Computed values

polar orthorhombic (Pca21) HfO2 with Nd on 6.25% of the cation sites and compensating vacancies on 1.56% of the O sites, clamped to the polar phase's (111) plane at +2% biaxial strain, in its own lowest orientation, one quasi-random Hf30Nd2O63 cell / HSE06 on r2SCAN+rVV10 geometries (remark: not checked against measurements; 4f levels left out) / top of the occupied states relative to that of the polar orthorhombic Pca2_1 film, anion-aligned 0.00 eV / ΔEC relative to the polar Pca21 film (aligned at the anions) 0.00 eV
tetragonal (P42/nmc) HfO2 with Sn on 6.25% of the cation sites, clamped to the polar phase's (001) plane at 0% biaxial strain, in its own lowest orientation, one quasi-random Hf30Sn2O64 cell / HSE06 on r2SCAN+rVV10 geometries (remark: not checked against measurements; the tetragonal cell is distorted, and is tetragonal only on average) / top of the occupied states relative to that of the polar orthorhombic Pca2_1 film, anion-aligned -0.08 eV / ΔEC relative to the polar Pca21 film (aligned at the anions) 0.28 eV
cerium-doped HfO2, monoclinic P21/c polymorph, 12.5% cation-site doping, clamped to the polar phase's (111) plane at +2% biaxial strain, in its own lowest orientation, one quasi-random Hf28Ce4O64 cell / HSE06 on r2SCAN+rVV10 geometries (remark: not checked against measurements) / top of the occupied states relative to that of the polar orthorhombic Pca2_1 film, anion-aligned -0.16 eV / ΔEC relative to the polar Pca21 film (aligned at the anions) 0.21 eV